DFT results

| Formula | System | Functional | Remark | Average dynamical charge of Be, Born (transverse) [e] | Average dynamical charge of Zr, Born (transverse) [e] | Average dynamical charge of O, Born (transverse) [e] |
|---|---|---|---|---|---|---|
| tetragonal (P42/nmc) ZrO2 with Be on 3.12% of the cation sites and compensating vacancies on 1.56% of the O sites | clamped to the polar phase's (001) plane at 0% biaxial strain, in its own lowest orientation, one quasi-random Zr31BeO63 cell | r²SCAN+rVV10 | the tetragonal cell is distorted, and is tetragonal only on average | 2.06 | 5.37 | -2.67 |